Calculated properties

## Zn2Sc2O5 in No. 160, neutral Zn on the Sc site (5-fold site), supercell of 36 atoms
EV93 results
remark: doubtful: the moment doesn't fit the electron count, so bands are partly filled on this k-mesh
net spin magnetic moment per cell: 0.878 μ_B
largest local spin magnetic moment μ_spin: 0.154 μ_B

## MgAg2TiS4 in I-4, Br substituting for S, 1 in 16
TASK results
net spin magnetic moment per cell: 1 μ_B
largest local spin magnetic moment μ_spin: 0.977 μ_B

## CoHfSr4O8 in No. 65, neutral vacancy on the O sublattice (next to 1 Co), supercell of 28 atoms
r²SCAN+rVV10 results
remark: doubtful: the moment doesn't fit the electron count, so bands are partly filled on this k-mesh
net spin magnetic moment per cell: 7.68 μ_B
largest local spin magnetic moment μ_spin: 2.994 μ_B

## PbPdTi in No. 216, neutral Ti on the Pd site, supercell of 24 atoms
LAK results
remark: doubtful: the moment doesn't fit the electron count, so bands are partly filled on this k-mesh
net spin magnetic moment per cell: 4.223 μ_B
largest local spin magnetic moment μ_spin: 1.287 μ_B

## HgSnCs2Br6 in No. 225, neutral interstitial Sn, supercell of 40 atoms
GGA-PBEsol results
remark: doubtful: the moment doesn't fit the electron count, so bands are partly filled on this k-mesh
net spin magnetic moment per cell: 1 μ_B
largest local spin magnetic moment μ_spin: 0.408 μ_B

## CuBC4N4 (copper(I) tetracyanoborate) in No. 215, substitutional Mn impurity at the Cu site, 1 in every 4 substituted
r²SCAN+rVV10 results
net spin magnetic moment per cell: 4 μ_B
largest local spin magnetic moment μ_spin: 3.445 μ_B

## ordered GaP0.6As0.4 in No. 44, neutral vacancy on the Ga sublattice (next to 3 As and 1 P), supercell of 50 atoms
DD-r²SCANH results
remark: doubtful
net spin magnetic moment per cell: 1 μ_B

## ramsdellite titania, substitutional W impurity at the Ti site, 1 in every 8 substituted
r²SCAN results
net spin magnetic moment per cell: 2 μ_B

## ZnTe (zinc telluride) in No. 181, substitutional Ti impurity at the Zn site, 1 in every 12 substituted
EV93 results
net spin magnetic moment per cell: 2.006 μ_B
largest local spin magnetic moment μ_spin: 1.472 μ_B

## MgZn2SSe2 in Cm, As substituting for Se (site 3 of 4), 1 in 8
LDA results
remark: doubtful: the moment doesn't fit the electron count, so bands are partly filled on this k-mesh
net spin magnetic moment per cell: 0.555 μ_B
largest local spin magnetic moment μ_spin: 0.230 μ_B

## lanthanum stannate pyrochlore, substitutional Ba impurity at the La site, 1 in every 8 substituted
SCAN+rVV10 results
remark: doubtful: the moment doesn't fit the electron count, so bands are partly filled on this k-mesh
net spin magnetic moment per cell: 0.732 μ_B
largest local spin magnetic moment μ_spin: 0.062 μ_B

## Mo2Zn3O9 in No. 11, substitutional Hf impurity at the Mo site (site 2 of 2), 1 in every 4 substituted
GGA-PBEsol results
remark: doubtful: the cell isn't fully relaxed
net spin magnetic moment per cell: 1.333 μ_B
largest local spin magnetic moment μ_spin: 0.300 μ_B

## AlCsTe2 in No. 15, substitutional P impurity at the Te site, 1 in every 24 substituted
GGA-PBEsol results
net spin magnetic moment per cell: 1 μ_B
largest local spin magnetic moment μ_spin: 0.342 μ_B

## Zn2Cd2S3Se in No. 3, substitutional Sb impurity at the Se site, 1 in every 4 substituted
r²SCAN results
net spin magnetic moment per cell: 1 μ_B
largest local spin magnetic moment μ_spin: 0.259 μ_B

## KGeO6I in No. 149, neutral interstitial I, supercell of 54 atoms
GAM results
remark: doubtful: the moment doesn't fit the electron count, so bands are partly filled on this k-mesh
net spin magnetic moment per cell: 0.710 μ_B
largest local spin magnetic moment μ_spin: 0.052 μ_B

## BiTeO3I in No. 14, neutral Te on the I site, supercell of 24 atoms
rVV10 results
net spin magnetic moment per cell: 1 μ_B
largest local spin magnetic moment μ_spin: 0.558 μ_B

## GaMnVC in No. 164, neutral interstitial N atom, supercell of 32 atoms
HSE12 results
remark: doubtful
net spin magnetic moment per cell: 25.24 μ_B

## BaWO4 in P21/m, N substituting for O (site 2 of 3), 1 in 16
GGA-PBEsol results
net spin magnetic moment per cell: 1 μ_B
largest local spin magnetic moment μ_spin: 0.398 μ_B

## In2Rb4S5 in No. 2, substitutional N impurity at the S site (site 3 of 5), 5% N-doped
PBEsol+D3(BJ) results
net spin magnetic moment per cell: 1 μ_B
largest local spin magnetic moment μ_spin: 0.911 μ_B

## Sr2InSbO6 in C2/m, neutral Sr vacancy, 30-atom cell
r²SCAN results
net spin magnetic moment per cell: 2 μ_B
largest local spin magnetic moment μ_spin: 0.352 μ_B

## Bi2AgRuO6 in No. 146, neutral interstitial Cu atom, supercell of 30 atoms
mTASK results
net spin magnetic moment per cell: 8 μ_B
largest local spin magnetic moment μ_spin: 1.989 μ_B

## Ru2CoCu in P-6m2, neutral Cu-on-Co antisite, 36-atom cell
r²SCAN results
remark: doubtful
net spin magnetic moment per cell: 14.63 μ_B

## SnAl2CdO6 in No. 146, substitutional Tl impurity at the Cd site, 1 in every 7 substituted
HSE results
remark: doubtful
net spin magnetic moment per cell: 1 μ_B

## beta-tellurium(VI) oxide, substitutional Be impurity at the Te site, 1 in every 8 substituted
PBEsol+SOC results
net spin magnetic moment per cell: 4 μ_B
largest local spin magnetic moment μ_spin: 0.501 μ_B
magnitude of the largest atomic orbital magnetic moment: 0.002 μ_B